First-principles data

r2SCAN, from the Fermi surface predicts that MgPd2Ga intermetallic in Fm-3m, #225 has a directionally averaged Drude plasma energy of 7.80 eV. r2SCAN, from the Fermi surface gives Zr3Be5Zn in P-62m a directionally averaged Drude plasma energy of 4.30 eV. r2SCAN, from the Fermi surface predicts that the potassium manganese phosphide K2Mn3P3 in Imm2, #44 has a directionally averaged Drude plasma energy of 1.67 eV. r2SCAN, from the Fermi surface gives L10 TiGa a directionally averaged Drude plasma energy of 5.04 eV.